Computed values

With DFT-PBEsol, we obtain for AlB2-type YB2 (uniaxial strain ∥ [11-20]: -2%) an average DOS within approximately ±0.2 eV of the Fermi level of 0.340 states/eV per atom, a mean Fermi speed of 5.990 10⁵ m/s, a strain energy Es of 5.728 meV per atom and a uniaxial stress σ (positive in tension) of -7.601 GPa.